Sb(NMe2)3 adsorbed on bare Cu(111), coverage 1.14 per nm², intact by r²SCAN+rVV10 -> E_def,surf 0.22 eV, adsorbate deformation energy 3.01 eV, interaction energy between the distorted adsorbate and distorted surface -5.21 eV, nonlocal dispersion contribution to the adsorption energy -1.02 eV
AlCl3 adsorbed on hydroxylated m-HfO2(001), 7.6 bridging OH nm⁻², molecularly adsorbed at 0.95 per nm² by r²SCAN+rVV10 (remark: at best metastable, as a reacted form is lower in r2SCAN+rVV10) -> E_def,surf 0.85 eV, adsorbate deformation energy 0.79 eV, interaction energy between the distorted adsorbate and distorted surface -4.46 eV, nonlocal dispersion contribution to the adsorption energy -0.41 eV, change in zero-point vibrational energy on adsorption 0.04 eV, maximum harmonic frequency of the adsorbate 764 cm⁻¹
hexafluoroacetylacetone (enol) adsorbed on Mo(110), with half a layer of O in threefold hollows (2×1), molecularly adsorbed at 0.89 per nm² by r²SCAN+rVV10 (remark: at best metastable, as a reacted form is lower in r2SCAN+rVV10) -> E_def,surf 0.57 eV, adsorbate deformation energy 4.01 eV, interaction energy between the distorted adsorbate and distorted surface -6.18 eV, nonlocal dispersion contribution to the adsorption energy -0.86 eV
MgCp2 adsorbed on fluorinated α-Al2O3(0001), with 15.3 bridging F per nm², molecularly adsorbed at 0.73 per nm² by r²SCAN+rVV10 -> E_def,surf 0.00 eV, adsorbate deformation energy 0.00 eV, interaction energy between the distorted adsorbate and distorted surface -0.40 eV, nonlocal dispersion contribution to the adsorption energy -0.33 eV